DFT results

LAK on r²SCAN geometries gives a Zn atom (bonded to 4 O; 3.98 Å from the defect) at interstitial H (charge +1; as a hydroxyl; nearest metals Zn at 2.3 Å, Zn at 2.6 Å, Zn at 2.6 Å, Zn at 2.7 Å and Ga at 2.8 Å) in non-crystalline InGaZnO4 (remark: such values missed their lab check; a learned potential made the glass) a ⁶⁷Zn quadrupole coupling C_Q (eQV_zz/h) of 15.9 MHz.